First-principles data

Within DFT (LDA), the Sc3Rh2 (0001) surface (No. 164) (11.0 Å thick layer) (remark: doubtful) is found to have an electronic DOS in a window of about ±0.2 eV centered on the Fermi energy of 0.803 states/eV per atom.
Within DFT-HSE06, the β-WB (100) surface (No. 63) (4.7 Å thick layer) is found to have an electronic DOS in a window of about ±0.2 eV centered on the Fermi energy of 0.461 states/eV per atom.
Within r2SCAN+D3(BJ), the (11-20) surface of Zr4InSiC2 (P-6m2) (5.0 Å film) is found to have an electronic DOS in a window of about ±0.2 eV centered on the Fermi energy of 0.722 states/eV per atom.
Within r2SCAN+SOC, TiPtAuCu (No. 119) (remark: doubtful: the average over energy may be far from the value at the Fermi level itself, and can even change the other way) is found to have an electronic DOS in a window of about ±0.2 eV centered on the Fermi energy of 0.527 states/eV per atom.
the Pu (010) surface (No. 70) (4.1 Å thick layer) was studied in MS-B86bl, where its electronic DOS in a window of about ±0.2 eV centered on the Fermi energy equals 3.722 states/eV per atom.
the Y2Ni6B (111) surface (No. 225) (13.4 Å thick layer) was studied in r2SCAN+rVV10 (remark: doubtful: the average over energy may be far from the value at the Fermi level itself, and can even change the other way), where its electronic DOS in a window of about ±0.2 eV centered on the Fermi energy equals 0.482 states/eV per atom.
A film, in (010) orientation, of MnFe6Al5 (slab thickness ca. 12 Å, Miller indices {110} in the underlying cubic lattice, Mg substitution at the outermost Al positions) was studied in DFT-PBEsol, where its electronic DOS in a window of about ±0.2 eV centered on the Fermi energy equals 0.983 states/eV per atom, its near-EF spin polarization equals -2.40 % and its largest on-site spin moment equals 2.081 Bohr magnetons.
A (110) film of Ta8Zn (about 14 Å thick) was studied in HISS, where its electronic DOS in a window of about ±0.2 eV centered on the Fermi energy equals 0.721 states/eV per atom.